## c-elemental silicon, substitutional C dopant complexed with a substitutional Zn dopant, charge -1, spin 1/2, about Cs symmetry, nucleus: Si with 4 Si at 2.35 to 2.36 Å, 3.88 Å from the atom with the most spin, mean of 2 alike
DD-PBE0 on HSE06 geometries results
Voronoi spin population of the atom: 0.018 electrons